DFT results

Calculations on the (110) face of Y2PtAl [#123] (7.5 Å film) with GGA-PBEsol yield an electronic DOS in a window of about ±0.2 eV centered on the Fermi energy of 0.809 states/eV per atom.

Calculations on Ti12CuNi3 [#139] with GGA-PBEsol yield an electronic DOS in a window of about ±0.4 eV centered on the Fermi energy of 1.135 states/eV per atom, a Hill shear modulus of 52.08 GPa, a Hill-averaged Young's modulus of 138.7 GPa, a maximum zone-centre phonon frequency ω_max of the modelled cell of 292.5 1/cm, a mixing energy relative to Ti3Cu and Ti3Ni in the P4/mmm structure of 7.552 meV per atom and a VRH Poisson's ratio of 0.332.

With GGA-PBEsol, we obtain for Ag2SiSe3 [Cmc21] a ΔE_f of -0.22 eV per atom.

Calculations on a neutral interstitial H atom (H_i) in V5B2P [#140] (32-atom cell, from the pure elements) with MACE-MPA-0 (machine-learned potential) yield a defect formation energy of -0.44 eV.

Calculations on a neutral Al-on-Ga antisite (site 4 of 4) in Ga4Al4N7P [Pm] (32-atom cell) with r²SCAN yield an average outward displacement of the defect's nearest neighbors of -0.046 Å and a largest displacement magnitude among host-lattice atoms of 0.053 Å.

With GGA-PBEsol, we obtain for K2CuO2 [I4/mmm] a theoretical band-gap energy of 0.00 eV.

Calculations on Ta4Nb [#87] with r²SCAN+SOC yield an electronic DOS in a window of about ±0.2 eV centered on the Fermi energy of 1.314 states/eV per atom.

With DFT-LDA, we obtain for Nb3Se [#223] a theoretical band-gap energy of 0.00 eV.

Calculations on the (100) surface of Ag2CuInS4 [I-4] (8.4 Å film) with HSE yield a WF of 5.63 eV.

With r²SCAN, we obtain for the (001) face of Zr6N2O [#58] (14.6 Å film) an electronic DOS in a window of about ±0.2 eV centered on the Fermi energy of 0.590 states/eV per atom.

Calculations on InBSb2 [#156] with MACE-MPA-0 (machine-learned potential) yield a Hill shear modulus of 17.99 GPa, a Hill-averaged Young's modulus of 47.79 GPa, an elastic stiffness c11 of 58.52 GPa, an elastic stiffness c12 of 24.46 GPa, an elastic stiffness c13 of 49.18 GPa and an elastic stiffness c33 of 109.5 GPa.

With r²SCAN, we obtain for V substituting for W (15-fold site) in W3FeB3 [Cmcm] (1 in 18) an electronic DOS in a window of about ±0.4 eV centered on the Fermi energy of 0.500 states/eV per atom.